Simulation summary

DFT (PBEsol) predicts that intergranular diffusion of Mn along the Σ5 (001) twist grain boundary of fcc Cu (remark: the same calculation in r2SCAN missed its lab check) has an activation energy including any defect formation (along [310]) of 1.01 eV.